DFT results

r2SCAN ΔSCF on r2SCAN+rVV10 geometries gives an I atom (in H2ISi; bonded to Si, and to Ga of the surface) of reacted SiH2I2 (split into H2ISi (on Ga and N) and I (on Ga)) on GaN(10-10) (clean surface) (coverage 1.01 per nm²) (remark: not checked against measurements; other products may be lower) an I 3d5/2 core-level shift (CLS) from the line of I bound to Si in gas-phase SiH2I2 of -1.11 eV, an initial-state component of the I 3d5/2 binding energy shift with respect to I bound to Si in gaseous SiH2I2 of 0.55 eV and a core-hole screening part of the I 3d5/2 CLS relative to I bonded to Si in an isolated SiH2I2 molecule of -1.66 eV.
HSE06 ΔSCF on r2SCAN+rVV10 geometries gives an I atom (bonded to Si; accepting an H bond from O; one of 3 alike) of intact adsorbed SiI4 on amorphous HfO2 surface with OH at an areal density of 6.7 nm⁻² (coverage 0.84 per nm²) (remark: not checked against measurements; one small patch, and a learned potential made the glass; at best metastable, as a reacted form is lower) an I 3d5/2 core-level shift (CLS) from the line of I bound to Si in gas-phase SiI4 of -3.22 eV.
PBEsol ΔSCF on r2SCAN+rVV10 geometries gives an I atom (bonded to Si, and to Ta of the surface; one of 2 alike) of intact adsorbed SiH2I2 on structurally distorted (100)-oriented cubic TaN with a bare surface (coverage 0.65 per nm²) (remark: not checked against measurements; the thin slab distorts; the surface is metastable, as it has a lower form; the slab is probably too thin, so it may be 0.4 eV off; at best metastable, as a reacted form is lower) an I 3d5/2 binding energy shift relative to I bonded to Si in gas-phase SiH2I2 (work function of the adsorbate-free surface added) of -2.84 eV.
PBEsol ΔSCF on r2SCAN+rVV10 geometries gives an I atom (bonded to Si, and to Si of the surface) of intact adsorbed SiI4 on bare Pnma-NiSi(010) (shortest cell edge along b) (coverage 0.89 per nm²) (remark: not checked against measurements; the thin slab distorts; the surface is metastable, as it has a lower form; partly dissociated, with a bond stretched by over 18%; at best metastable, as a reacted form is lower) an I 3d5/2 binding energy shift relative to I bonded to Si in gas-phase SiI4 (work function of the adsorbate-free surface added) of -1.93 eV.
RPBE ΔSCF on r2SCAN+rVV10 geometries gives an I atom (bonded to Hf, and to 2 Co of the surface; one of 3 alike) of intact adsorbed HfI4 on adsorbate-free Co (0001) facet (coverage 1.19 per nm²) (remark: not checked against measurements) an I 3d5/2 binding energy shift relative to I bonded to Hf in gas-phase HfI4 (work function of the adsorbate-free surface added) of -1.47 eV.